Computed values

When the reaction H2S(g) → S(surface) + H2(g) on S/Mo(110) with 10.7 S atoms nm⁻² adsorbed on the originally clean surface (in-plane supercell area: 0.84 nm2) is calculated with r2SCAN+rVV10 (remark: this method missed its lab check), the mean reaction energy (from zero up to this coverage) is -2.41 eV.

We ran r2SCAN+rVV10 on the reaction 1/2 Cl2(g) → Cl(surface) on Cl-covered Ge(100) at 4.7 Cl atoms/nm², starting from the clean p(2×2) buckled-dimer surface (in-plane supercell area: 1.28 nm2) (remark: this method missed its lab check on metals) and found that its mean reaction energy (from zero up to this coverage) is -2.25 eV and its mean reaction energy (from 3.1 per nm² up to this coverage) is -2.22 eV.